Calculated properties

crystal & space group & case & theory & remark & result \\
\hline
Tl$_{2}$InWO$_{3}$F$_{3}$ & R3 & - & DFT-r2SCAN & - & onset of strong absorption (10 per μm) 3.102 eV; reflectance at 589 nm 15.43 %; refractive index at 589 nm 2.294; extinction coefficient at 589 nm 0.000; refractive index at 193 nm 2.221; extinction coefficient at 193 nm 1.288 \\
Sc6Ru5Ge & Immm & (001) surface, 13.5 Å film & r2SCAN+D3(BJ)-ATM+SOC & - & work function 4.05 eV \\
CaMgTaN$_{3}$ & P2$_{1}$/m & - & DFT-PBEsol & doubtful & mean electronic relative permittivity 8.830; long-wavelength refractive index (mean over directions) 2.972 \\
sodium tetrahydridoborate & P4$_{2}$/nmc & - & DFT-PBEsol & - & volume 8.9 Å³ per atom \\